First-principles data

## clean (110) surface of tantalum, surface Ta atom (bonded to 10 Ta, and to 2 C of the adsorbate; level with the adsorbate-free surface's top heavy atom; one of 2 alike) beside intact adsorbed hexafluoroacetylacetone (enol), coverage = 0.81/nm2
r²SCAN on r²SCAN+rVV10 geometries results
Ta Bader charge (ground state): 0.38 e
Bader charge of Ta with the core hole (hole charge included): -0.38 e
initial-state ΔBE(Ta 4f7/2) range across like atoms (max − min): 0.14 eV